First-principles data

Compound & System & Theory & Remark & Result \\
\hline
underdense amorphous InGaZnO$_{4}$ of density 5.53 g/cm³ & In atom (bonded to 5 O at 2.06 to 2.41 Å), defect-free, quenched sample 7 & r²SCAN with semicore states & such values missed their lab check, which had only other elements; a learned potential made the glass & C_Q(¹¹⁵In) 130 MHz \\
SiF$_{3}$I_ad → SiF$_{3}$_ad + I_ad on PtSi (011) (Si-terminated, axes b < a < c) & - & harmonic transition-state theory on optB88-vdW//rev-vdW-DF2 & the same calculation in rev-vdW-DF2 missed its lab check on barriers & log10 k$_{fwd}$ (s⁻¹) at 200 °C 8.7; log10 k$_{fwd}$ (s⁻¹) at 300 °C 9.3; log10 k$_{fwd}$ (s⁻¹) at 400 °C 9.8; common logarithm of the rate constant of the back reaction in s⁻¹ per site, at 300 °C and unit coverages -3.4; base-10 logarithm of the reactive sticking coefficient at 300 °C -3.4 \\
hydroxylated m-ZrO$_{2}$($\bar{1}$11) with 4.5 × 10¹⁴ bridging OH/cm² & reaction Ru(EtCp)2 → Ru(EtCp)* + EtCp* (Ru(EtCp)2 = bis(ethylcyclopentadienyl)ruthenium), 1.33 nm² cell & ωB97M-V//r²SCAN+rVV10 & not checked against measurements & reaction energy from the separated reactants to the adsorbed products 0.89 eV \\
amorphous InGaO_x (In/Ga = 1/1) & O atom (of a hydroxyl; neighbours Ga at 1.89 Å (which has 3 O), In at 2.16 Å (7 O); H at 0.980 Å; 0.98 Å from the defect) at an O vacancy holding two H (charge +2; as one H on metal and a hydroxyl; the missing O was bonded to 1 In and 2 Ga; nearest metals Ga at 1.6 Å, In at 2.1 Å, Ga at 2.7 Å, Ga at 3.0 Å and In at 3.2 Å) & HSE06 ΔSCF on r²SCAN geometries & a learned potential made the glass; without the cell's charged background, about 0.2 eV higher per unit of positive charge & O 1s binding energy relative to the average for oxygen in the defect-free film 1.63 eV \\